crystal	symmetry	system	functional	remark	net magnetization [μ_B/atom]	experiment
Ni2Pt7	#162	+2.4% equibiaxial strain in (11-20), other strain components zero	DFT (PBEsol)	-	0.4	-
NiMn2Co	#123	fixed CoPt2Ni cell	DFT (PBEsol)	-	2.2	-
orthorhombic CuGeO3	#51	-1% uniaxial deformation along [010]	DFT (r2SCAN)	not the ground state	0.2	-
La2EuO4I	#123	-	DFT (PBEsol)	-	0.8	-
MoV2TaSe6	#146	under 5 GPa pressure	DFT (r2SCAN)	doubtful	0.3	-
NbNiSi2	P4/nmm	-	optB86b-vdW	-	0.1	-
Co3Mo	#221	-	hybrid DFT (HSE06)	doubtful	0.3	-
Cu2Sb-type AlMnGe	#129	under 15 GPa pressure	hybrid DFT (HSE06)	-	1.0	AlMnGe (Cu2Sb type, P4/nmm) at ambient pressure: saturation moment per atom 0.567 μB
Co3Ni2Ag	#123	-	hybrid DFT (HSE06)	-	1.3	-
K2NiF4-type VSr2O4	-	under biaxial strain of +2% in the (001) plane	DFT (r2SCAN)	-	0.1	-
ErPt5	P6/mmm	-	hybrid DFT (HSE06)	-	0.5	-
V4HfSe10	#164	-	N12	-	0.2	-
Co4IrNb	#216	-	HSEsol	-	1.3	-
CdRhF6	R-3	-	HISS	-	0.1	-
Co2Yb	#141	-	PBEsol+SOC	4f moments left out	0.8	-
TiV3O6	R3	-	hybrid DFT (HSE06)	-	0.7	-
AlNi2	#227	fixed Ni2In cell	DFT (PBEsol)	-	0.0	-
MoNb2ZrS8	#156	-	DFT (LDA)	-	0.0	-
Ba2CuNiO4	C2/m	-1% biaxial strain in the (001) plane	optB88-vdW	-	0.1	-
FeEu2H6	#225	+1% equibiaxial strain in (001), other strain components zero	LC-ωPBE	-	1.6	-
CrTaSiC3	#156	fixed TaMoSiC3 cell	hybrid DFT (HSE06)	-	0.4	-
L12 Pt3V	-	-	r2SCAN+SOC	-	0.3	saturation moment per atom 0.0253 μB (Cu3Au type, atomically ordered)
Ba2IrNiO6	Fm-3m	-	SCAN	-	0.5	-
Al2Fe3Si	#164	-	DFT (PBEsol)	-	0.2	-
SnOs2MnSc2	#164	-	v2-sregTM	-	0.5	-
IrCoHf2Zr2Si4	#21	fixed Zr2Ta2CoIrSi4 cell	hybrid DFT (HSE06)	-	0.2	-
CoCu3	#166	-	HSE12s	-	0.5	-
BaCoS2O8	C2/m	-	DFT (r2SCAN)	-	0.2	-
MnFe2Pb3	Cmmm	-	HSE03	-	1.6	-
Sb2CrO2S3	#139	-	DFT (r2SCAN)	-	0.3	-
GaIrMn	#107	-	DFT (LDA)	not the ground state	0.4	-
ScSbNi2O6	R3	-0.5% biaxial strain in the (11-20) plane	EV93	not the ground state	0.4	-